{"compound": "bare (100) face of TiN", "system": "reaction Ru(EtCp)(NC4H4) → C11H12NRu* + H* (by C-H scission, on the surface's metal atoms; Ru(EtCp)(NC4H4) = (ethylcyclopentadienyl)(pyrrolyl)ruthenium) at a full inhibitor layer of acetylacetone (enol) (bound by Hacac → C5H7O2* + ½ H2; 3.4 per nm²), in-plane cell area 1.78 nm²", "method": "r²SCAN+rVV10", "remark": "not checked against measurements; from a constrained structure, not a true saddle; its electronic state is in doubt", "activation barrier (from the adsorbed state) [eV]": 4.78}
{"compound": "amorphous Si3N4 with 4.3 NH2 and 4.3 NH per nm², carrying the product of N-H* + MoCp2H2 → N-MoH2(C5H5)* + CpH", "system": "reaction MoH2(C5H5)* + H2 → MoH3(C5H5)* + H* (with that H on an atom that held the fragment), in-plane cell area 1.16 nm²", "method": "rev-vdW-DF2//r²SCAN+rVV10", "remark": "not checked against measurements; includes a rearrangement of the surface; its edge-sharing tetrahedra may be unusually reactive; one patch of a glass that a learned potential made; the slab has a lower form", "activation barrier (from the adsorbed state) [eV]": 0.76}
{"compound": "a-SiO₂ (4.1 OH/nm²)", "system": "reaction O-H* + AlHMe2 → O-AlHMe* + CH4 (AlHMe2 = hydridodimethylaluminium), in-plane cell area 1.45 nm²", "method": "rev-vdW-DF2//r²SCAN+rVV10", "remark": "r2SCAN+rVV10 missed its lab check on barriers; one patch of a glass that a learned potential made; the slab has a lower form", "activation barrier (from the adsorbed state) [eV]": 0.34, "transition-state energy (relative to the separated reactants) [eV]": -0.86}
{"compound": "clean ruthenium (0001) surface", "system": "reaction Ir(MeCp)(chd) → C12H14Ir* + H* (by C-H scission; Ir(MeCp)(chd) = (1,3-cyclohexadiene)(methylcyclopentadienyl)iridium), in-plane cell area 1.01 nm²", "method": "optB88-vdW//r²SCAN+rVV10", "remark": "r2SCAN+rVV10 missed its lab check on barriers; a higher saddle may lie on the way; crowded by its periodic images; the adsorbed molecule has a nearly broken bond", "activation barrier (from the adsorbed state) [eV]": 0.94}